Relaxed structures from a DFT study of a Si dangling bond (backed by two Si and one Ge, a centre of the Pb family) near the interface of SiO2 on Si0.75Ge0.25(001) strained to Si

They can include metastable forms and reference structures, such as a clean host or a free molecule. Learned potentials proposed many of the starting structures, and made any amorphous part.

A reaction's end (FGe20H7O70Si113), relaxed in r2SCAN:
211
Lattice="10.8886 0 0 0 10.8886 0 0.5327 0.1803 30.2467" pbc="T T T"
O 2.82 8.205 0.147
O 8.332 2.718 0.239
Si 4.42 4.121 0.631
Si 1.664 7.108 0.588
Si 3.941 9.326 0.623
Si 1.292 1.29 0.708
Si 7.46 7.386 0.744
Si 9.151 9.113 0.734
Si 7.256 1.575 0.756
Si 9.45 3.785 0.827
Si 2.82 5.419 1.833
Si 5.587 8.208 1.93
Si 2.833 0.048 1.965
Si 8.328 5.533 1.954
Si 0.101 8.21 1.956
Si 5.692 2.778 2.052
Si 8.295 10.856 2.085
Si 0.048 2.611 2.172
Si 4.207 6.781 3.246
Si 4.219 1.413 3.319
Si 1.504 4.078 3.306
Si 1.473 9.562 3.334
Si 7.007 4.162 3.39
Si 9.703 6.815 3.365
Si 6.854 9.558 3.397
Si 9.613 1.283 3.511
Si 2.872 8.177 4.639
Si 2.876 2.768 4.7
Ge 0.141 5.417 4.747
Ge 5.535 5.454 4.732
Si 8.297 8.194 4.699
Ge 5.509 0.028 4.78
Si 8.312 2.763 4.77
Ge 0.124 10.826 4.831
Ge 1.515 1.405 6.138
Si 4.19 4.087 6.145
Ge 1.535 6.842 6.116
Ge 6.942 6.849 6.134
Si 4.151 9.505 6.127
Ge 6.929 1.418 6.165
Si 9.661 4.067 6.167
Si 9.608 9.485 6.18
Si 11.009 2.733 7.547
Si 5.544 2.764 7.537
Si 8.298 5.435 7.508
Si 2.865 5.455 7.529
Si 5.538 8.2 7.517
Si 11.001 8.159 7.518
Si 2.837 10.878 7.515
Si 8.289 10.894 7.535
Si 4.178 1.383 8.851
Si 9.63 1.379 8.909
Si 1.506 4.078 8.88
Si 6.942 4.092 8.89
Si 4.197 6.838 8.901
Si 9.647 6.795 8.865
Si 1.468 9.524 8.876
Si 6.909 9.543 8.882
Si 2.871 2.737 10.246
Si 8.288 8.166 10.2
Si 8.287 2.753 10.285
Ge 5.562 5.443 10.284
Ge 10.996 5.411 10.26
Si 2.842 8.213 10.264
Ge 5.513 10.916 10.255
Ge 10.982 10.865 10.289
Si 9.574 9.478 11.635
Ge 1.527 1.376 11.665
Ge 6.869 1.425 11.694
Si 4.199 4.061 11.673
Si 9.647 4.072 11.693
Ge 1.499 6.811 11.66
Ge 6.97 6.842 11.682
Si 4.157 9.577 11.676
Si 11.028 2.719 13.03
Si 2.895 5.433 13.035
Si 10.921 8.12 13.001
Si 5.553 8.248 12.987
Si 8.187 10.819 12.973
Si 8.324 5.441 13.082
Si 2.85 10.916 13.13
Si 5.505 2.783 13.158
Si 9.591 1.275 14.211
Si 4.277 6.861 14.332
Si 1.413 9.444 14.31
Si 1.531 4.082 14.384
Si 6.84 9.547 14.448
Si 6.957 4.139 14.475
Si 9.626 6.817 14.489
Si 4.153 1.429 14.582
Si 8.338 2.63 15.642
Si 2.793 8.106 15.639
Si 10.886 10.768 15.576
Ge 11.057 5.415 15.805
Ge 5.776 5.749 15.833
Si 8.259 8.24 15.802
Si 2.995 3.025 15.93
Ge 5.521 10.923 15.964
O 1.011 0.987 16.239
Si 9.979 3.646 16.947
Si 7.287 1.177 17.147
Si 4.22 4.628 17.094
Si 1.797 6.567 17.1
Si 3.915 9.512 17.086
Si 9.415 9.772 17.095
Si 0.713 2.058 17.417
O 2.205 2.734 17.418
Ge 6.939 7.198 17.51
O 3.025 5.625 17.644
O 8.357 10.915 17.641
F 2.719 10.303 17.852
H 9.506 4.029 18.287
H 3.437 1.985 18.42
O 6.924 2.103 18.428
O 5.044 4.062 18.378
O 1.095 7.236 18.406
O 9.982 8.986 18.423
O 11.181 1.231 18.742
O 4.203 1.488 18.745
Si 5.314 8.55 18.654
Si 6.313 3.413 19.141
H 3.81 0.724 19.172
O 9.592 6.435 19.19
Si 10.634 7.69 19.16
O 7.516 4.517 19.254
Si 8.01 6.059 19.416
O 5.814 9.875 19.512
O 4.771 7.491 19.792
Si 10.931 1.231 20.337
O 5.857 3.036 20.629
O 9.349 1.159 20.722
O 11.066 8.144 20.651
O 0.687 2.595 20.883
O 0.74 10.776 20.939
O 7.783 6.414 21.002
Si 5.649 10.352 21.062
O 4.658 0.711 21.291
O 3.266 2.932 21.282
Si 4.582 7.598 21.404
Si 4.729 2.316 21.523
O 1.596 4.945 21.632
Si 10.99 9.442 21.612
O 7.094 10.809 21.573
O 3.045 7.239 21.743
Si 1.786 3.326 21.806
Si 8.63 0.242 21.86
O 5.002 9.098 21.864
O 9.423 9.724 21.921
O 5.516 6.557 22.199
Si 7.05 6.113 22.424
Si 2.322 6.048 22.566
O 7.093 4.551 22.876
O 5.227 2.599 23.043
O 0.866 9.153 22.998
O 8.729 1.001 23.274
O 1.491 2.813 23.307
O 3.46 5.221 23.365
O 7.677 7.003 23.624
O 1.321 6.668 23.665
Si 6.258 3.546 23.852
H 1.979 3.192 24.046
Si 0.677 8.06 24.173
O 10.014 7.789 24.443
Si 8.102 1.228 24.738
O 7.229 2.59 24.72
O 5.411 4.459 24.892
Si 3.949 5.135 24.891
Si 8.594 7.251 24.934
O 7.199 10.818 25.147
O 1.359 8.593 25.52
O 2.816 4.186 25.569
O 4.024 6.603 25.551
O 8.758 5.842 25.735
O 9.345 1.437 25.751
O 7.981 8.39 25.92
O 5.456 8.839 25.941
H 2.805 10.606 26.039
Si 6.896 9.573 26.151
O 0.774 2.708 26.376
Si 4.545 7.683 26.643
Si 2.141 9.449 26.647
Si 10.173 2.254 26.865
Si 2.05 3.577 26.852
O 9.37 3.629 27.2
Si 8.977 5.207 27.209
O 3.261 8.439 27.283
O 3.101 2.619 27.614
O 5.272 4.165 27.647
O 6.933 10.199 27.651
O 1.629 4.81 27.799
O 5.396 6.846 27.751
O 1.091 9.98 27.762
O 10.177 6.049 27.932
O 5.374 1.46 27.958
O 7.596 5.369 28.028
O 10.367 1.222 28.107
Si 4.567 2.828 28.256
Si 6.017 5.457 28.314
Si 6.157 0.251 28.715
Si 0.583 5.551 28.779
Si 11.034 10.792 28.792
O 9.923 9.775 29.405
O 1.383 6.756 29.5
O 5.104 10.215 29.531
H 7.708 7.331 29.556
O 7.221 0.959 29.696
O 4.442 3.118 29.846
O 10.93 4.47 29.844
O 5.773 5.376 29.923
H 2.351 2.435 29.987
O 0.986 0.356 30.092

A reaction's end (FGe20H7O70Si113), relaxed in r2SCAN:
211
Lattice="10.8886 0 0 0 10.8886 0 0.5327 0.1803 30.2467" pbc="T T T"
O 8.333 2.711 0.244
O 2.822 8.198 0.151
Si 4.415 4.113 0.633
Si 1.665 7.101 0.591
Si 3.942 9.321 0.624
Si 1.288 1.281 0.707
Si 7.46 7.378 0.75
Si 9.15 9.103 0.74
Si 7.257 1.566 0.756
Si 9.45 3.778 0.832
Si 2.821 5.414 1.838
Si 5.589 8.204 1.932
Si 2.833 0.041 1.965
Si 8.328 5.525 1.959
Si 0.103 8.204 1.96
Si 5.692 2.769 2.05
Si 8.299 10.85 2.087
Si 0.052 2.607 2.175
Si 4.211 6.776 3.249
Si 4.222 1.405 3.318
Si 1.508 4.072 3.309
Si 1.476 9.555 3.336
Si 7.008 4.153 3.39
Si 9.707 6.807 3.367
Si 6.859 9.551 3.398
Si 9.618 1.277 3.513
Si 2.878 8.172 4.642
Si 2.882 2.762 4.701
Ge 0.147 5.412 4.749
Ge 5.54 5.448 4.734
Si 8.303 8.188 4.7
Si 8.318 2.757 4.771
Ge 0.131 10.821 4.834
Ge 5.515 10.911 4.778
Ge 1.526 1.399 6.141
Si 4.196 4.081 6.146
Ge 1.542 6.836 6.117
Ge 6.95 6.842 6.135
Si 4.161 9.5 6.127
Ge 6.936 1.411 6.165
Si 9.669 4.061 6.167
Si 9.615 9.479 6.181
Si 11.019 2.729 7.546
Si 5.553 2.758 7.537
Si 2.873 5.449 7.529
Si 8.309 5.431 7.509
Si 5.549 8.195 7.517
Si 11.01 8.155 7.519
Si 2.852 10.874 7.517
Si 8.297 10.888 7.535
Si 4.191 1.379 8.858
Si 9.641 1.374 8.905
Si 1.516 4.074 8.882
Si 6.954 4.085 8.886
Si 4.209 6.832 8.898
Si 9.657 6.793 8.868
Si 1.484 9.517 8.871
Si 6.92 9.538 8.883
Si 8.3 8.165 10.205
Si 2.883 2.737 10.251
Si 8.3 2.748 10.281
Ge 5.577 5.438 10.277
Ge 11.007 5.409 10.261
Si 2.854 8.205 10.261
Ge 5.53 10.912 10.262
Ge 11.002 10.864 10.277
Si 9.605 9.478 11.625
Ge 1.536 1.374 11.666
Ge 6.894 1.419 11.699
Si 4.219 4.061 11.672
Si 9.654 4.069 11.69
Ge 1.517 6.802 11.661
Ge 6.979 6.833 11.68
Si 4.167 9.57 11.673
Si 11.042 2.727 13.03
Si 2.917 5.431 13.04
Si 10.941 8.117 12.996
Si 5.56 8.237 12.981
Si 8.24 10.826 12.972
Si 8.333 5.435 13.084
Si 2.861 10.911 13.126
Si 5.525 2.781 13.154
Si 9.614 1.302 14.24
Si 4.278 6.87 14.347
Si 1.423 9.444 14.313
Si 1.555 4.071 14.383
Si 6.891 9.528 14.404
Si 6.961 4.141 14.484
Si 9.645 6.814 14.478
Si 4.176 1.419 14.568
Si 10.879 10.753 15.584
Si 8.345 2.65 15.674
Si 2.812 8.134 15.669
Ge 11.093 5.432 15.788
Ge 5.768 5.74 15.841
Si 8.261 8.213 15.791
Si 3.007 2.997 15.936
Ge 5.591 10.9 15.887
O 1.046 0.871 16.375
Si 10.019 3.668 16.93
Si 7.287 1.163 17.143
Si 4.204 4.609 17.085
Si 1.81 6.58 17.117
Si 4.003 9.551 17.065
Si 9.397 9.751 17.08
H 2.245 10.982 17.319
Si 0.735 2.08 17.444
O 2.249 2.683 17.42
Ge 6.941 7.181 17.498
O 3.025 5.616 17.647
O 8.363 10.91 17.639
O 2.942 10.565 17.865
H 9.603 4.033 18.295
O 6.793 2.019 18.439
O 5.005 3.979 18.351
O 1.09 7.22 18.424
O 9.99 8.973 18.394
Si 5.349 8.552 18.657
O 11.136 1.305 18.774
Si 6.305 3.406 19.118
O 7.531 4.477 19.161
O 9.584 6.428 19.188
Si 10.624 7.686 19.165
H 2.738 10.028 19.298
Si 8.004 6.029 19.386
O 5.896 9.88 19.47
O 4.875 7.479 19.807
F 2.867 9.483 20.078
Si 10.866 1.317 20.368
O 5.823 3.099 20.611
O 11.018 8.175 20.65
O 9.279 1.262 20.73
O 0.635 2.678 20.902
O 7.746 6.335 20.971
Si 5.612 10.423 20.982
O 0.638 10.853 20.966
O 4.606 0.793 21.069
O 3.237 2.995 21.251
Si 4.605 7.67 21.404
Si 4.689 2.354 21.486
O 1.585 5.013 21.633
Si 10.909 9.489 21.588
O 7.01 10.964 21.565
O 3.077 7.278 21.74
Si 8.565 0.298 21.837
Si 1.764 3.394 21.8
O 5.028 9.177 21.84
O 9.32 9.754 21.823
O 5.534 6.652 22.251
Si 7.04 6.11 22.421
Si 2.337 6.106 22.56
O 7.027 4.547 22.875
O 5.194 2.564 23.013
O 0.751 9.213 22.993
O 8.734 0.977 23.287
O 1.492 2.87 23.302
O 3.453 5.249 23.362
O 7.759 6.969 23.592
O 1.345 6.745 23.657
Si 6.213 3.518 23.839
H 1.975 3.251 24.042
Si 0.673 8.119 24.174
O 10.041 7.793 24.538
Si 8.084 1.213 24.738
O 7.194 2.565 24.697
O 5.361 4.405 24.896
Si 3.923 5.13 24.891
Si 8.604 7.233 24.944
O 7.184 10.802 25.149
O 1.407 8.695 25.475
O 2.771 4.193 25.556
O 4.024 6.585 25.573
O 8.746 5.824 25.747
O 9.313 1.441 25.765
O 7.942 8.361 25.911
O 5.427 8.839 25.953
H 2.868 10.651 26.139
Si 6.876 9.559 26.151
O 0.756 2.695 26.39
Si 4.53 7.675 26.658
Si 2.162 9.479 26.666
Si 2.034 3.571 26.849
Si 10.153 2.246 26.877
O 9.359 3.623 27.225
Si 8.97 5.201 27.224
O 3.241 8.421 27.298
O 3.104 2.621 27.597
O 5.272 4.167 27.653
O 6.925 10.189 27.651
O 1.623 4.799 27.807
O 5.39 6.85 27.769
O 1.083 9.978 27.77
O 10.173 6.044 27.941
O 5.373 1.46 27.964
O 7.593 5.373 28.047
O 10.348 1.211 28.116
Si 4.564 2.829 28.252
Si 6.012 5.459 28.326
Si 6.154 0.246 28.714
Si 0.58 5.545 28.785
Si 11.022 10.784 28.798
O 9.916 9.76 29.41
O 1.383 6.749 29.506
O 5.101 10.213 29.533
H 7.712 7.324 29.561
O 7.222 0.948 29.696
O 4.429 3.119 29.843
O 10.93 4.465 29.853
O 5.768 5.373 29.935
H 2.346 2.416 29.976
O 0.968 0.348 30.104

A reaction's end (FGe20H7O70Si113), relaxed in r2SCAN:
211
Lattice="10.8886 0 0 0 10.8886 0 0.5327 0.1803 30.2467" pbc="T T T"
O 2.82 8.205 0.147
O 8.332 2.718 0.239
Si 4.42 4.121 0.631
Si 1.664 7.108 0.588
Si 3.941 9.326 0.624
Si 1.292 1.29 0.708
Si 7.459 7.386 0.744
Si 9.151 9.113 0.734
Si 7.255 1.575 0.757
Si 9.45 3.785 0.827
Si 2.82 5.419 1.833
Si 5.587 8.209 1.93
Si 2.833 0.048 1.966
Si 8.328 5.533 1.954
Si 0.101 8.21 1.957
Si 5.692 2.778 2.052
Si 8.295 10.856 2.085
Si 0.048 2.611 2.172
Si 4.207 6.781 3.246
Si 4.219 1.413 3.319
Si 1.504 4.078 3.306
Si 1.473 9.562 3.334
Si 7.007 4.162 3.39
Si 9.703 6.815 3.365
Si 6.854 9.558 3.397
Si 9.613 1.283 3.511
Si 2.871 8.177 4.64
Si 2.876 2.768 4.701
Ge 0.141 5.417 4.747
Ge 5.534 5.454 4.732
Si 8.297 8.194 4.7
Ge 5.509 0.028 4.78
Si 8.312 2.763 4.77
Ge 0.124 10.826 4.831
Ge 1.515 1.405 6.139
Si 4.189 4.087 6.145
Ge 1.535 6.842 6.116
Ge 6.942 6.849 6.134
Si 4.151 9.505 6.127
Ge 6.929 1.418 6.165
Si 9.661 4.067 6.167
Si 9.607 9.485 6.181
Si 11.008 2.733 7.547
Si 5.544 2.764 7.537
Si 8.298 5.435 7.508
Si 2.865 5.455 7.529
Si 5.538 8.2 7.517
Si 11.001 8.159 7.518
Si 2.836 10.878 7.515
Si 8.288 10.894 7.535
Si 4.178 1.383 8.851
Si 9.629 1.379 8.909
Si 1.506 4.078 8.88
Si 6.941 4.092 8.89
Si 4.197 6.838 8.901
Si 9.647 6.795 8.865
Si 1.468 9.524 8.876
Si 6.909 9.543 8.882
Si 2.871 2.737 10.246
Si 8.288 8.166 10.2
Si 8.287 2.753 10.285
Ge 5.562 5.443 10.284
Ge 10.995 5.411 10.26
Si 2.842 8.213 10.264
Ge 5.513 10.916 10.255
Ge 10.981 10.865 10.288
Si 9.573 9.478 11.635
Ge 1.526 1.376 11.665
Ge 6.869 1.425 11.694
Si 4.199 4.061 11.672
Si 9.646 4.072 11.693
Ge 1.498 6.811 11.66
Ge 6.969 6.842 11.682
Si 4.157 9.577 11.676
Si 11.028 2.719 13.03
Si 2.895 5.434 13.034
Si 10.921 8.12 13.001
Si 5.553 8.248 12.987
Si 8.186 10.819 12.973
Si 8.323 5.441 13.082
Si 2.85 10.917 13.13
Si 5.505 2.783 13.158
Si 9.591 1.275 14.211
Si 4.276 6.861 14.331
Si 1.413 9.444 14.31
Si 1.53 4.082 14.383
Si 6.84 9.547 14.448
Si 6.956 4.139 14.475
Si 9.626 6.818 14.489
Si 4.153 1.429 14.582
Si 8.338 2.63 15.642
Si 2.793 8.106 15.639
Si 10.885 10.768 15.576
Ge 11.056 5.415 15.805
Ge 5.775 5.749 15.833
Si 8.259 8.24 15.802
Si 2.994 3.025 15.929
Ge 5.52 10.923 15.964
O 1.011 0.987 16.24
Si 9.979 3.646 16.947
Si 7.287 1.177 17.146
Si 4.22 4.629 17.093
Si 1.797 6.567 17.1
Si 3.914 9.512 17.087
Si 9.415 9.772 17.095
Si 0.713 2.058 17.416
O 2.205 2.734 17.418
Ge 6.939 7.198 17.51
O 3.025 5.625 17.644
O 8.357 10.915 17.64
F 2.717 10.301 17.854
H 9.506 4.029 18.286
H 3.436 1.984 18.419
O 6.924 2.103 18.427
O 5.043 4.062 18.378
O 1.095 7.236 18.405
O 9.981 8.986 18.423
O 11.181 1.232 18.742
O 4.202 1.487 18.745
Si 5.314 8.55 18.654
Si 6.313 3.414 19.14
H 3.808 0.724 19.174
O 9.591 6.436 19.189
Si 10.633 7.69 19.16
O 7.516 4.517 19.253
Si 8.009 6.059 19.416
O 5.814 9.875 19.512
O 4.772 7.491 19.792
Si 10.931 1.231 20.337
O 5.857 3.036 20.628
O 9.349 1.159 20.722
O 11.066 8.144 20.651
O 0.687 2.594 20.884
O 0.74 10.776 20.938
O 7.782 6.414 21.002
Si 5.649 10.352 21.062
O 4.658 0.711 21.29
O 3.266 2.932 21.282
Si 4.582 7.599 21.404
Si 4.729 2.316 21.523
O 1.596 4.945 21.632
Si 10.989 9.442 21.611
O 7.093 10.81 21.574
O 3.045 7.239 21.744
Si 1.786 3.327 21.806
Si 8.63 0.242 21.86
O 5.002 9.098 21.864
O 9.423 9.724 21.92
O 5.516 6.558 22.2
Si 7.051 6.113 22.424
Si 2.322 6.048 22.566
O 7.093 4.551 22.876
O 5.228 2.599 23.043
O 0.865 9.154 22.997
O 8.73 1.001 23.274
O 1.491 2.814 23.308
O 3.459 5.222 23.365
O 7.678 7.003 23.624
O 1.32 6.669 23.664
Si 6.258 3.546 23.852
H 1.979 3.194 24.047
Si 0.678 8.06 24.173
O 10.015 7.79 24.445
Si 8.103 1.228 24.738
O 7.229 2.59 24.72
O 5.411 4.459 24.892
Si 3.949 5.135 24.892
Si 8.594 7.251 24.935
O 7.199 10.818 25.147
O 1.36 8.594 25.519
O 2.816 4.186 25.569
O 4.025 6.604 25.552
O 8.758 5.843 25.736
O 9.345 1.437 25.752
O 7.981 8.39 25.92
O 5.455 8.839 25.941
H 2.806 10.607 26.041
Si 6.896 9.573 26.151
O 0.774 2.708 26.376
Si 4.545 7.683 26.643
Si 2.141 9.449 26.647
Si 10.173 2.254 26.865
Si 2.05 3.577 26.853
O 9.37 3.629 27.2
Si 8.976 5.207 27.21
O 3.261 8.439 27.284
O 3.101 2.619 27.614
O 5.271 4.165 27.647
O 6.932 10.199 27.652
O 1.628 4.81 27.799
O 5.396 6.846 27.751
O 1.09 9.979 27.761
O 10.177 6.049 27.932
O 5.373 1.46 27.959
O 7.596 5.369 28.029
O 10.367 1.223 28.107
Si 4.567 2.828 28.256
Si 6.016 5.457 28.315
Si 6.156 0.251 28.715
Si 0.582 5.551 28.779
Si 11.034 10.792 28.792
O 9.922 9.775 29.406
O 1.383 6.756 29.5
O 5.104 10.216 29.531
H 7.708 7.331 29.556
O 7.221 0.959 29.696
O 4.442 3.118 29.846
O 10.93 4.47 29.844
O 5.772 5.376 29.924
H 2.351 2.435 29.987
O 0.986 0.355 30.092

A reaction's end (FGe20H7O70Si113), relaxed in r2SCAN:
211
Lattice="10.8886 0 0 0 10.8886 0 0.5327 0.1803 30.2467" pbc="T T T"
O 8.334 2.71 0.242
O 2.823 8.198 0.15
Si 4.413 4.115 0.629
Si 1.666 7.101 0.591
Si 3.944 9.32 0.624
Si 1.288 1.28 0.705
Si 9.15 9.103 0.74
Si 7.256 1.565 0.752
Si 9.45 3.778 0.833
Si 7.46 7.378 0.751
Si 2.821 5.415 1.839
Si 5.588 8.203 1.935
Si 2.834 0.042 1.964
Si 5.691 2.77 2.046
Si 8.328 5.525 1.96
Si 0.103 8.203 1.96
Si 8.297 10.85 2.086
Si 0.052 2.605 2.174
Si 4.221 1.406 3.318
Si 1.507 4.072 3.31
Si 4.21 6.777 3.252
Si 1.476 9.556 3.336
Si 7.006 4.152 3.39
Si 9.706 6.808 3.368
Si 6.858 9.553 3.4
Si 9.616 1.277 3.514
Si 2.876 8.174 4.646
Si 2.882 2.763 4.702
Ge 5.539 5.449 4.736
Si 8.303 8.19 4.702
Si 8.316 2.758 4.774
Ge 0.146 5.413 4.751
Ge 0.128 10.822 4.833
Ge 5.514 10.913 4.78
Ge 1.523 1.399 6.141
Si 4.195 4.082 6.149
Ge 1.54 6.837 6.122
Ge 6.949 6.843 6.136
Si 4.159 9.504 6.131
Ge 6.934 1.413 6.168
Si 9.667 4.063 6.171
Si 9.614 9.48 6.184
Si 0.132 2.731 7.549
Si 5.551 2.76 7.542
Si 8.307 5.434 7.513
Si 2.873 5.451 7.533
Si 5.548 8.198 7.519
Si 11.008 8.156 7.524
Si 2.847 10.877 7.521
Si 8.296 10.89 7.538
Si 4.183 1.386 8.862
Si 9.642 1.376 8.907
Si 1.517 4.075 8.888
Si 6.952 4.088 8.891
Si 4.208 6.835 8.902
Si 9.654 6.795 8.875
Si 1.482 9.518 8.878
Si 6.919 9.539 8.887
Si 8.298 8.168 10.214
Si 2.885 2.746 10.266
Si 8.302 2.752 10.283
Ge 5.575 5.443 10.283
Ge 11.005 5.409 10.267
Si 2.852 8.203 10.268
Ge 5.52 10.912 10.257
Ge 11.001 10.868 10.283
Si 9.603 9.483 11.632
Ge 1.535 1.378 11.674
Ge 6.883 1.423 11.684
Si 4.22 4.078 11.691
Si 9.656 4.069 11.699
Ge 1.515 6.798 11.671
Ge 6.976 6.836 11.69
Si 4.165 9.57 11.677
Si 11.035 2.72 13.043
Si 10.944 8.121 13.002
Si 5.552 8.236 12.993
Si 8.215 10.829 12.959
Si 2.912 5.439 13.072
Si 8.335 5.439 13.091
Si 2.859 10.91 13.129
Si 5.543 2.792 13.154
Si 9.585 1.293 14.227
Si 1.423 9.445 14.323
Si 1.547 4.062 14.407
Si 4.266 6.896 14.382
Si 6.89 9.525 14.407
Si 4.192 1.424 14.55
Si 6.978 4.144 14.503
Si 9.647 6.82 14.482
Si 10.867 10.759 15.564
Si 8.386 2.667 15.7
Si 2.815 8.188 15.72
Ge 11.102 5.451 15.799
Ge 5.766 5.743 15.849
Si 8.27 8.222 15.798
Si 3.026 2.975 15.934
Ge 5.612 10.925 15.882
O 0.99 0.965 16.246
Si 10.07 3.685 16.974
Si 7.311 1.177 17.149
Si 4.202 4.604 17.089
Si 1.818 6.596 17.132
Si 4.02 9.629 17.1
Si 9.415 9.76 17.09
Si 0.765 2.049 17.428
O 2.34 2.536 17.444
Ge 6.947 7.18 17.498
O 8.371 10.913 17.649
O 3.014 5.601 17.651
H 2.984 0.735 17.75
O 3.041 10.679 17.966
H 9.625 4.04 18.331
O 6.794 2.017 18.447
O 5.002 3.97 18.356
O 1.094 7.209 18.448
O 9.996 8.971 18.403
O 11.15 1.247 18.74
Si 5.361 8.556 18.653
Si 6.308 3.407 19.121
O 7.531 4.479 19.159
O 9.584 6.43 19.198
Si 10.627 7.686 19.178
Si 8.005 6.031 19.391
H 2.795 10.084 19.374
O 5.923 9.873 19.477
O 4.877 7.483 19.8
F 2.847 9.443 20.086
Si 10.879 1.299 20.337
O 5.829 3.099 20.616
O 9.294 1.254 20.713
O 11.015 8.173 20.665
O 0.654 2.67 20.841
O 7.744 6.33 20.977
Si 5.631 10.418 20.985
O 0.654 10.851 20.969
O 4.617 0.786 21.056
O 3.242 2.982 21.24
Si 4.605 7.669 21.398
Si 4.696 2.346 21.484
O 1.592 5.007 21.605
Si 10.922 9.491 21.599
O 7.023 10.966 21.572
O 3.077 7.276 21.734
Si 8.579 0.307 21.836
Si 1.762 3.387 21.768
O 5.037 9.173 21.839
O 9.335 9.765 21.841
O 5.527 6.644 22.244
Si 7.032 6.103 22.423
Si 2.335 6.098 22.544
O 7.021 4.54 22.877
O 5.193 2.552 23.013
O 0.767 9.214 23.001
O 8.741 1.004 23.279
O 1.465 2.861 23.264
O 3.446 5.24 23.35
O 1.335 6.732 23.637
O 7.741 6.964 23.598
Si 6.207 3.512 23.841
H 1.935 3.243 24.013
Si 0.671 8.104 24.167
O 10.033 7.785 24.512
Si 8.087 1.216 24.733
O 7.188 2.562 24.703
O 5.349 4.399 24.892
Si 3.914 5.128 24.881
Si 8.601 7.229 24.941
O 7.195 10.796 25.134
O 2.758 4.196 25.546
O 1.395 8.656 25.485
O 4.021 6.585 25.559
O 8.751 5.821 25.746
O 9.313 1.441 25.763
O 7.95 8.36 25.911
O 5.434 8.834 25.94
Si 6.881 9.557 26.142
H 2.846 10.635 26.108
O 0.756 2.693 26.384
Si 4.533 7.672 26.646
Si 2.155 9.464 26.658
Si 2.031 3.571 26.843
Si 10.154 2.244 26.875
O 9.361 3.621 27.225
Si 8.972 5.199 27.224
O 3.248 8.422 27.29
O 3.105 2.622 27.588
O 5.277 4.163 27.648
O 6.923 10.192 27.64
O 1.621 4.796 27.805
O 5.392 6.844 27.755
O 1.085 9.97 27.767
O 10.174 6.043 27.941
O 5.369 1.457 27.964
O 7.595 5.371 28.046
O 10.351 1.206 28.113
Si 4.563 2.828 28.249
Si 6.014 5.457 28.32
Si 6.156 0.244 28.71
Si 0.581 5.544 28.785
Si 11.025 10.779 28.795
O 9.918 9.758 29.41
O 1.387 6.747 29.504
O 5.107 10.208 29.532
H 7.709 7.325 29.563
O 7.225 0.948 29.691
O 4.425 3.121 29.839
O 10.931 4.466 29.854
O 5.764 5.375 29.928
H 2.344 2.416 29.974
O 0.973 0.344 30.1
